Simulation summary

| Compound | Space group | Case | Functional | Density of states within about 0.2 eV of the Fermi level [states/eV per atom] |
|---|---|---|---|---|
| La$_2$MoSbSe$_2$ | P$\bar{4}$m2 | under 1 GPa pressure | GGA-PBE | 0.798 |